{"compound": "BaVSn2F8(010) surface", "space_group": "P-1", "system": "11.0 Å thick layer", "method": "DFT (PBEsol)", "electron affinity [eV]": 2.50}
{"compound": "cubic Cs2NaAlF6(110) surface", "system": "6.1 Å thick layer", "method": "PBEsol+D3", "electron affinity [eV]": 1.04}
{"compound": "Al2SSe2(010) surface", "space_group": "Imm2", "system": "11.3 Å thick layer", "method": "rMS-RPBEl", "electron affinity [eV]": 3.51}
{"compound": "Zr2SSe3", "space_group": "Pmn21", "system": "ultrathin sheet, 2L", "method": "DFT (LDA)", "remark": "doubtful", "electron affinity [eV]": 5.46}
{"compound": "CdInSbSe", "system": "film with its surfaces parallel to the (11-20) planes, approximately 9 Å thick, indexed in the ordered unit cell, with Bi on the outermost Sb sites", "method": "DFT (PBEsol)", "electron affinity [eV]": 3.78}
{"compound": "Cs2MnBr6", "system": "film with its surfaces parallel to the (111) planes, approximately 12 Å thick, indexed in the ordered unit cell, with K on the outermost Cs sites", "method": "DFT (LDA)", "electron affinity [eV]": 5.39}
{"compound": "SrS3 (strontium trisulfide)", "system": "film with its surfaces parallel to the (100) planes, approx. thickness 13 Å, Se instead of the outermost S", "method": "DFT (r2SCAN)", "electron affinity [eV]": 3.93}
{"compound": "Zr2TiGeO8(100) surface", "space_group": "Imm2", "system": "9.9 Å thick layer", "method": "MVS", "electron affinity [eV]": 5.02}
{"compound": "InGa2BAs4", "space_group": "Cm", "system": "(010) surface, 3.9 Å film", "method": "DFT (r2SCAN)", "electron affinity [eV]": 3.84}
{"compound": "Li2ZrO3 (lithium zirconate)", "space_group": "Cmmm", "system": "(100)-oriented surface, 8.4 Å thick layer", "method": "HSEsol", "electron affinity [eV]": 1.11}
{"compound": "SrO2 (strontium peroxide)", "space_group": "Cmcm", "system": "(100)-oriented surface, 10.3 Å thick layer", "method": "r2SCAN+D3(BJ)", "electron affinity [eV]": 1.25}
{"compound": "CsNaPtAs2(100) surface", "space_group": "Cmcm", "system": "6.8 Å thick layer", "method": "HISS", "electron affinity [eV]": 0.81}
{"compound": "ZrTi2Sn2Se10", "system": "ultrathin sheet", "method": "N12", "electron affinity [eV]": 5.13}
{"compound": "ZrS2 (zirconium disulfide)", "system": "ultrathin sheet", "method": "hybrid DFT (HSE06)", "electron affinity [eV]": 5.05}
{"compound": "CaBe2N2(100) surface", "space_group": "I4/mcm", "system": "8.3 Å thick layer", "method": "DFT (r2SCAN)", "electron affinity [eV]": 2.68}
{"compound": "Ba2AuO2I(11-20) surface", "space_group": "R-3m", "system": "6.5 Å thick layer", "method": "DFT (PBEsol)", "electron affinity [eV]": 1.96}